DFT results

[r2SCAN+rVV10] La₂SbO₅ [#2]: average volume per atom = 14 A^3/atom
[r²SCAN] Ba2NiAs2 [C2/c]: average volume per atom = 28 A^3/atom